Computed values

1. near-interfacial O_i defect in an a-HfO2/a-In2O3 stack, in amorphous In2O3, 2.3 Å away from interface 2, relaxed coordination 1 × In + 1 × O in charge state +2 and 3 × In in charge state -2: TASK (remark: one site in one model; a metastable level in HSE06; the glass itself may hold the carrier; the defect moves or rebonds away from this site; not converged with the cell's size; its depth differs with its charge; the same calculation in HSE06 missed its lab check) 0/-1 CTL referenced to the VBM of amorphous In2O3 1.29 eV, -1/-2 CTL referenced to the VBM of amorphous In2O3 1.21 eV